Simulation summary

- monoclinic double perovskite Gd2CoMnO6: GGA-PBE largest atomic magnetic moment 6.79 μ_B, volume magnetization μ0M 0.00 T, energy advantage of parallel spin alignment over the best alternative arrangement -24 meV per magnetic atom
- AgPb3O6 [#12]: r²SCAN volume per atom 19.5 Å^3/atom